Simulation summary

Calculations on Ba2LuRuO6 in Fm-3m, cubic with r2SCAN yield a B/G of 1.67, a longitudinal sound velocity v_L of 6.05 km s⁻¹, a transverse acoustic velocity of 3.49 km s⁻¹, a Debye sound velocity v_D of 3.88 km s⁻¹, a Debye temperature θ_D of 477 K and a theoretical minimum κ_L of 1.2 W/mK.

With r2SCAN, we obtain for Ba2MoO5 in Pna21, orthorhombic a B/G of 1.78, a longitudinal sound velocity v_L of 4.43 km s⁻¹, a transverse acoustic velocity of 2.51 km s⁻¹, a Debye sound velocity v_D of 2.79 km s⁻¹, a Debye temperature θ_D of 334 K and a theoretical minimum κ_L of 0.85 W/mK.

Calculations on Nb2WAu in Cmmm with r2SCAN (remark: metallic, and in good metals electrons carry most of the heat) yield a B/G of 3.66, a longitudinal sound velocity v_L of 4.59 km s⁻¹, a transverse acoustic velocity of 2.05 km s⁻¹, a Debye sound velocity v_D of 2.32 km s⁻¹, a Debye temperature θ_D of 268 K and a theoretical minimum κ_L of 0.73 W/mK.

Calculations on Y3MgAgAu2Al2 in Amm2 with r2SCAN (remark: metallic, and in good metals electrons carry most of the heat) yield a B/G of 2.35, a longitudinal sound velocity v_L of 4.33 km s⁻¹, a transverse acoustic velocity of 2.26 km s⁻¹, a Debye sound velocity v_D of 2.53 km s⁻¹, a Debye temperature θ_D of 270 K and a theoretical minimum κ_L of 0.64 W/mK.

With r2SCAN, we obtain for BiNiSe in Pmn21, orthorhombic (remark: metallic, and in good metals electrons carry most of the heat) a B/G of 2.05, a longitudinal sound velocity v_L of 3.82 km s⁻¹, a transverse acoustic velocity of 2.08 km s⁻¹, a Debye sound velocity v_D of 2.32 km s⁻¹, a Debye temperature θ_D of 251 K and a theoretical minimum κ_L of 0.59 W/mK.

With r2SCAN, we obtain for Sc4TaRh5 in P4/mmm, tetragonal (remark: metallic, and in good metals electrons carry most of the heat) a B/G of 3.30, a longitudinal sound velocity v_L of 4.87 km s⁻¹, a transverse acoustic velocity of 2.26 km s⁻¹, a Debye sound velocity v_D of 2.55 km s⁻¹, a Debye temperature θ_D of 298 K and a theoretical minimum κ_L of 0.81 W/mK.

Calculations on Ca2CrReO6 in P21/c, monoclinic with r2SCAN+U yield a B/G of 2.05, a longitudinal sound velocity v_L of 7.12 km s⁻¹, a transverse acoustic velocity of 3.87 km s⁻¹, a Debye sound velocity v_D of 4.32 km s⁻¹, a Debye temperature θ_D of 575 K and a theoretical minimum κ_L of 1.7 W/mK.

Calculations on CoFe2Se4 in Cm, monoclinic with r2SCAN (remark: metallic, and in good metals electrons carry most of the heat) yield a B/G of 1.86, a longitudinal sound velocity v_L of 4.19 km s⁻¹, a transverse acoustic velocity of 2.35 km s⁻¹, a Debye sound velocity v_D of 2.61 km s⁻¹, a Debye temperature θ_D of 297 K and a theoretical minimum κ_L of 0.72 W/mK.

Calculations on Ti3Mn2Ga in P4/mmm, tetragonal with r2SCAN (remark: metallic, and in good metals electrons carry most of the heat) yield a B/G of 2.13, a longitudinal sound velocity v_L of 6.48 km s⁻¹, a transverse acoustic velocity of 3.48 km s⁻¹, a Debye sound velocity v_D of 3.89 km s⁻¹, a Debye temperature θ_D of 482 K and a theoretical minimum κ_L of 1.3 W/mK.

Calculations on LaMgAgGe2 in I-4m2 with r2SCAN (remark: metallic, and in good metals electrons carry most of the heat) yield a B/G of 2.28, a longitudinal sound velocity v_L of 4.26 km s⁻¹, a transverse acoustic velocity of 2.24 km s⁻¹, a Debye sound velocity v_D of 2.51 km s⁻¹, a Debye temperature θ_D of 268 K and a theoretical minimum κ_L of 0.63 W/mK.

Calculations on Ca2Au2Zn in Immm, orthorhombic with r2SCAN (remark: metallic, and in good metals electrons carry most of the heat) yield a B/G of 2.85, a longitudinal sound velocity v_L of 3.42 km s⁻¹, a transverse acoustic velocity of 1.67 km s⁻¹, a Debye sound velocity v_D of 1.88 km s⁻¹, a Debye temperature θ_D of 197 K and a theoretical minimum κ_L of 0.47 W/mK.

With r2SCAN, we obtain for Cu7Zn2 in P-62m, hexagonal (remark: metallic, and in good metals electrons carry most of the heat) a B/G of 3.41, a longitudinal sound velocity v_L of 4.80 km s⁻¹, a transverse acoustic velocity of 2.20 km s⁻¹, a Debye sound velocity v_D of 2.48 km s⁻¹, a Debye temperature θ_D of 324 K and a theoretical minimum κ_L of 0.98 W/mK.